Computed values

With r2SCAN, we obtain for B$_2$Ca$_3$Pd$_6$Pt (space group R-3m, no. 166) a theoretical band-gap energy of 0.00 eV. With r2SCAN+rVV10, we obtain for Se$_3$YYb (space group Cmcm, no. 63) a N(E$_F$) with SOC of 0.49 per eV per atom. Calculations on AuBaPSr (space group F-43m, no. 216) with HSE06 yield a theoretical band-gap energy of 0.96 eV. Calculations on Bi$_2$InS$_6$Tl$_3$ (space group C2/m, no. 12) with r2SCAN+rVV10 yield an In 5s PDOS per atom integrated over occupied states of 0.9, a DOS-weighted average of E − E$_{VBM}$ over occupied In 5s states of -6.18 eV, an In 5p PDOS per atom integrated over occupied states of 1.6, a S 3p PDOS per atom integrated over occupied states of 4.6 and a DOS-weighted average of E − E$_{VBM}$ over occupied S 3p states of -2.43 eV. With r2SCAN+rVV10, we obtain for C$_{12}$H$_{22}$N$_2$O$_2$S$_2$ (space group P-1, no. 2) a bulk/shear modulus ratio of 2.06, a P-wave velocity V$_P$ of 4.08 km/s, a sound velocity v$_T$ (shear mode) of 2.21 km/s, an average sound velocity of 2.47 km/s, a Debye temperature of 362 K and a κ$_{ph}$,min of 1.1 W/(m K). With r2SCAN, we obtain for Zr2BeAs (space group P21/m) an average Zr Bader charge of 1.20 e, an average Be Bader charge of -0.15 e and an average As Bader charge of -2.24 e. Calculations on PdSc$_2$ (space group Fd-3m, no. 227) with r2SCAN yield a minimum scandium–palladium bond distance d$_{min}$ of 2.74 Å. With r2SCAN, we obtain for Ti7Zn (space group I4/mmm) a Ti 3d partial density of states at the Fermi level per eV per Ti atom of 1.07 and a Zn 3d partial density of states at the Fermi level per eV per Zn atom of 0.014. With r2SCAN, we obtain for Co$_2$SiV (space group P4/mmm, no. 123) an average Co Bader charge of -0.77 e, an average V Bader charge of 0.89 e and an average Si Bader charge of 0.65 e. With r2SCAN, we obtain for LaRuSi (space group P4/nmm, no. 129) an average La Bader charge of 1.26 e, an average Ru Bader charge of -0.98 e and an average Si Bader charge of -0.27 e. With r2SCAN, we obtain for CaHf$_2$O$_6$Sr (space group Pmc2$_1$, no. 26) an average volume of strontium atoms by Bader partitioning of 15.9 Å3, an average volume of calcium atoms by Bader partitioning of 12.1 Å3, an average volume of hafnium atoms by Bader partitioning of 9.8 Å3 and an average volume of oxygen atoms by Bader partitioning of 14.0 Å3. Calculations on La$_2$Se$_4$Zn (space group Fd-3m, no. 227) with r2SCAN+rVV10 yield an electric field gradient asymmetry η at the selenium nucleus of 0.00. With HSE06, we obtain for Ba$_3$Sb$_2$ (space group I-42d, no. 122) a theoretical E$_g$ (with SOC) of 0.45 eV. Calculations on C$_3$Nb$_4$Zn (space group P6$_3$/mmc, no. 194) with r2SCAN yield a V$_{zz}$(Zn) of -6.51 ×10²¹ V/m², an electric field gradient asymmetry η at the zinc nucleus of 0.00, a Zn quadrupolar coupling magnitude of 19.2 MHz and a highest ν$_{NQR}$(Zn) of 5.77 MHz. With r2SCAN, we obtain for Ca2Pt6ZnB (space group R-3m) a small-sphere absorption in water over the 400–700 nm range of 15 μm²/μm³ and a small-sphere absorption in water over the 700–1350 nm range of 4.6 μm²/μm³. Calculations on O$_{13}$Sb$_6$ (space group Imm2, no. 44) with r2SCAN yield a non-SOC r2SCAN band gap of 2.52 eV.